trigonal BiInS₂ (bismuth indium sulfide) (P3m1, trigonal)
functional: r²SCAN+rVV10
vacuum level difference between the two sides of the monolayer: 3.14 eV
monolayer thickness t (top to bottom atomic plane): 5.40 Å
relaxation strain of the exfoliated layer: 1.1 %
bulk interlayer spacing: 8.29 Å
nearest atom-pair distance across the interlayer gap: 3.50 Å

monoclinic Sc₃BrCl₇ (Cm, monoclinic)
functional: r²SCAN+rVV10
vacuum level difference between the two sides of the monolayer: 0.08 eV
monolayer total magnetic moment: 1 μB per formula unit
monolayer thickness t (top to bottom atomic plane): 3.20 Å
bulk interlayer spacing: 5.95 Å
nearest atom-pair distance across the interlayer gap: 3.59 Å

SnGeAsP (P3m1)
functional: r²SCAN+rVV10
vacuum level difference between the two sides of the monolayer: 0.03 eV
monolayer thickness t (top to bottom atomic plane): 4.90 Å
relaxation strain of the exfoliated layer: -2.9 %
bulk interlayer spacing: 6.89 Å
nearest atom-pair distance across the interlayer gap: 3.13 Å

CoCrSe2 (Pmm2)
functional: r²SCAN+rVV10
vacuum level difference between the two sides of the monolayer: 0.06 eV
monolayer total magnetic moment: 1 μB per formula unit
monolayer thickness t (top to bottom atomic plane): 2.89 Å
bulk interlayer spacing: 5.52 Å
nearest atom-pair distance across the interlayer gap: 3.80 Å